Within DFT-LDA, the (100) facet of double perovskite Sr2CuOsO6 (slab thickness = 5.3 Å) is found to have an electronic DOS in a window of about ±0.2 eV centered on the Fermi energy of 0.461 states/eV per atom and a largest local spin magnetic moment μ_spin of 0.000 μB.
Within SOGGA, a film, in (010) orientation, of ScZrZn2 (around 14 Å thick, {110} surface in the parent cubic setting, substitutional Lu on the outermost Sc sites) is found to have an electronic DOS in a window of about ±0.2 eV centered on the Fermi energy of 0.830 states/eV per atom.
Within r2SCAN+D3(BJ), the (110) facet of tetragonal Hf4CuZn3 (space group P4/mmm) (slab thickness = 11.4 Å) is found to have an electronic DOS in a window of about ±0.2 eV centered on the Fermi energy of 0.879 states/eV per atom.
The (11-20) facet of rhombohedral ordered ScTe0.5S0.5 (space group R3m) (slab thickness = 7.5 Å) was studied in WC, where its electronic DOS in a window of about ±0.2 eV centered on the Fermi energy equals 0.818 states/eV per atom.
tetragonal ZrTaAg (space group P4/nmm) was studied in r2SCAN meta-GGA, where its electronic DOS in a window of about ±0.2 eV centered on the Fermi energy equals 0.858 states/eV per atom.
Within DFT-LDA, monoclinic PtCu2Al (space group C2/m) is found to have an electronic DOS in a window of about ±0.2 eV centered on the Fermi energy of 0.293 states/eV per atom and a Fermi velocity averaged over the Fermi surface of 8.447 10⁵ m/s.
Zr2MoSi6 (space group C222) was studied in HISS+SOC, where its electronic DOS in a window of about ±0.2 eV centered on the Fermi energy equals 0.193 states/eV per atom.
Within GAM, rhombohedral ordered Sn0.25Ge0.75 (space group R-3) is found to have an electronic DOS in a window of about ±0.2 eV centered on the Fermi energy of 0.207 states/eV per atom.
Within rev-vdW-DF2, a (110) film of Ba2MgAu (about 8 Å thick (on the ordered crystal's own axes), with Ag for the outermost Au) is found to have an electronic DOS in a window of about ±0.2 eV centered on the Fermi energy of 1.138 states/eV per atom.
Within GGA-PBEsol, the (11-20) facet of rhombohedral La2PtAl (space group R3m) (slab thickness = 13.6 Å) is found to have an electronic DOS in a window of about ±0.2 eV centered on the Fermi energy of 0.900 states/eV per atom.
A film, in (100) orientation, of Mo2CoB2 (~11 Å thick) was studied in mBEEF, where its electronic DOS in a window of about ±0.2 eV centered on the Fermi energy equals 0.665 states/eV per atom.
The (010) surface of ZrCoSi (space group P21/m) (3.8 Å film) was studied in DFT-LDA, where its electronic DOS in a window of about ±0.2 eV centered on the Fermi energy equals 0.755 states/eV per atom.
Within GGA-PBEsol, the (11-20) surface of MgTi2C (space group R3m) (7.7 Å film) is found to have an electronic DOS in a window of about ±0.2 eV centered on the Fermi energy of 0.914 states/eV per atom.
Within DFT-LDA, the (100) facet of tetragonal BaAg2GaGe (space group P4/nmm) (slab thickness = 4.5 Å) (remark: doubtful) is found to have an electronic DOS in a window of about ±0.2 eV centered on the Fermi energy of 0.448 states/eV per atom.
Within GGA-PBEsol, the (100) facet of tetragonal AuIn8 (space group I4/mmm) (slab thickness = 14.7 Å) is found to have an electronic DOS in a window of about ±0.2 eV centered on the Fermi energy of 0.440 states/eV per atom.
Within GGA-PBEsol, the (110) surface of TaNiGa (space group I4mm) (12.1 Å film) is found to have an electronic DOS in a window of about ±0.2 eV centered on the Fermi energy of 0.621 states/eV per atom.
The (100) facet of tetragonal ScRhPtSn (space group I-4m2) (slab thickness = 4.2 Å) was studied in DFT-LDA, where its electronic DOS in a window of about ±0.2 eV centered on the Fermi energy equals 0.492 states/eV per atom.
The (001) facet of triclinic ScAu8Ga2 (space group P-1) (slab thickness = 14.8 Å) was studied in GGA-PBEsol, where its electronic DOS in a window of about ±0.2 eV centered on the Fermi energy equals 0.339 states/eV per atom.
hexagonal MnIr3 (space group P-6m2) was studied in MS1, where its electronic DOS in a window of about ±0.2 eV centered on the Fermi energy equals 0.840 states/eV per atom and its Fermi velocity averaged over the Fermi surface equals 4.883 10⁵ m/s.
CoPtNi3 (space group R3m) was studied in DFT-LDA, where its electronic DOS in a window of about ±0.2 eV centered on the Fermi energy equals 1.388 states/eV per atom, its spin polarization near EF equals -72.89 % and its largest local spin magnetic moment μ_spin equals 1.683 μB.
The (101) facet of tetragonal LaCr2P2 (space group I4/mmm) (slab thickness = 7.1 Å) was studied in GGA-PBEsol, where its electronic DOS in a window of about ±0.2 eV centered on the Fermi energy equals 0.767 states/eV per atom, its spin polarization near EF equals -1.76 % and its largest local spin magnetic moment μ_spin equals 2.479 μB.
The (101) facet of tetragonal CaSc4Zn5 (space group P4/mmm) (slab thickness = 9.9 Å) was studied in r2SCAN+rVV10, where its electronic DOS in a window of about ±0.2 eV centered on the Fermi energy equals 0.916 states/eV per atom.
A film, in (100) orientation, of CrRh8 (around 8 Å thick, {110} surface in the parent cubic setting, substitutional Ir on the outermost Rh sites) was studied in HSE06 hybrid DFT, where its electronic DOS in a window of about ±0.2 eV centered on the Fermi energy equals 0.899 states/eV per atom.
The (11-20) surface of Sc2SbS (space group R3m) (5.6 Å film) was studied in r2SCAN meta-GGA, where its electronic DOS in a window of about ±0.2 eV centered on the Fermi energy equals 0.600 states/eV per atom.